Computed values

Cd2MgSeTe2 [P1, No. 1] / HSE06 / mean distance from Se to its 4 nearest neighbours: 2.658 Å
Mg2Cd2S2TeSe [Pm] / r²SCAN / mean distance from Se to its 4 nearest neighbours: 2.638 Å / mean distance from Te to its 4 nearest neighbours: 2.771 Å
Sn2SbTe3Se [C2] / r²SCAN / mean distance from Se to its 4 nearest neighbours: 2.995 Å / mean distance from Te to its 4 nearest neighbours: 3.065 Å
In3S2Se2 [Imma, No. 74] / r²SCAN / mean distance from Se to its 4 nearest neighbours: 2.762 Å
Li2CdSiTe2Se2 [C2] / HSE06 / mean distance from Se to its 4 nearest neighbours: 2.515 Å / mean distance from Te to its 4 nearest neighbours: 2.708 Å
Cl2Sc2SeTe [C2/c, No. 15] / HSE06+D3 / mean distance from Se to its 4 nearest neighbours: 2.707 Å / mean distance from Te to its 4 nearest neighbours: 2.892 Å
Sn4Hg2Se3Te3 [Pm] / HSE06 / mean distance from Se to its 4 nearest neighbours: 2.874 Å
CdCu2GeSSe3 [Cm, No. 8] / r²SCAN / mean distance from Se to its 4 nearest neighbours: 2.476 Å / mean distance from S to its 4 nearest neighbours: 2.347 Å